Computed values

Within OFR2, Ti5Al2C3 in R-3m (+2% uniaxial strain along [11-20]) is found to have a calculated band gap of 0.00 eV. LaMnPd intermetallic in Pnma was studied in DFT (PBE), where its lattice constant a equals 7.255 Å, its lattice constant b equals 4.435 Å and its lattice constant c equals 8.328 Å. MnPd5As (manganese palladium arsenide) in P4/mmm (UUD spin structure) was studied in r2SCAN meta-GGA, where its density of states within about 0.4 eV of the Fermi level equals 0.358 states/eV per atom, its spin polarisation near the Fermi level equals 7.33 % and its largest spin moment on one atom equals 4.279 μB. C16H30Si2 in P-1 was studied in sX-LDA, where its calculated band gap equals 4.49 eV.